ZrRh in Cmcm / r²SCAN / 4d-projected electron count per Zr site in the occupied bands: 2.9 / EF-referenced center of mass of the occupied Zr 4d partial DOS: -2.83 eV / 4d-projected electron count per Rh site in the occupied bands: 8.3 / EF-referenced center of mass of the occupied Rh 4d partial DOS: -3.16 eV
BaNiIn₄ in Cmcm / r²SCAN / ε2^inter(3 eV): 11 / ε2^inter(5 eV): 5.3
LaScIr₂Al in I4̄m2 / r²SCAN / ε2^inter(3 eV): 16 / ε2^inter(5 eV): 7.6
RbK₂LuV₂O₈ in P3̄m1 / r²SCAN / shear modulus G: 33.0 GPa / Young's modulus: 82.2 GPa / Poisson's ratio (μ): 0.24 / ρ: 4.15 g cm⁻³ / hydrostatic bulk modulus: 52.1 GPa / universal anisotropy: 0.87
Li₂PdBr₅ in Cmcm / r2SCAN+rVV10 / nearest-neighbour bond length d(Pd–Br): 2.45 Å / nearest-neighbour bond length d(Li–Br): 2.58 Å
KCmW2O8 in C2/c / r²SCAN / hole band mass in a direction inclined at 12° to [100]: 15 m_e / effective hole mass parallel to b: 18 m_e / mh at 12° to the (001) plane normal: 36 m_e
LiCr₂AsO₆ in R3 / HSE06 / computed band gap: 4.23 eV
K₂Pb(SeO₃)₂ in R3̄m / r2SCAN with spin–orbit coupling / magnitude of the valence-band spin splitting: 0.00 meV / valence-band spin-splitting coefficient α: 0.00 eV Å / conduction-band spin splitting: 0.00 meV / spin-splitting coefficient αCB: 0.00 eV Å